DFT results

Within PBE0, the F-Ga pair (F_{O}–Ga_{Al}) in theta-Al₂O₃ is found to have a binding energy of the complex (isolated defects minus complex) for (F_{O}-Ga_{Al})• formed from F_{O}• + Ga_{Al}× of -0.03 eV and a binding energy of the complex (isolated defects minus complex) for (F_{O}-Ga_{Al})′ formed from F_{O}′ + Ga_{Al}× of 1.75 eV.